Computed values

Crystal  Theory  B-O distance (new bond in the first product) [Å]  B-O Mayer bond order (new bond in the first product)  Hirshfeld charge on the B in the first product [e]  H-Br distance (new bond in the second product) [Å]  H-Br Mayer bond order (new bond in the second product)
gas-phase formation of BBr₂OC(CH₃)(O) and HBr from BBr₃ and CH₃C(O)OH by protonolysis  ωB97X-D3(BJ)  1.35  1.43  0.18  1.42  0.99